First-principles data

rhombohedral HfTaN3 (R3c) by r2SCAN => calculated bandgap energy 2.1 eV
Ruddlesden-Popper Sr2TiO4 (I4/mmm) by derived from a search for surface states (r2SCAN) => surface band gap as a percentage of the bulk gap at the semi-local level 96 %
tetragonal BaLa2NiO5 (P-421m), (001) face by r2SCAN+U+rVV10 => ionization potential (IP) 1.4 eV
Pt2Ge (I4/mmm), (114) surface by r2SCAN => surface energy σ 1.3 J/m2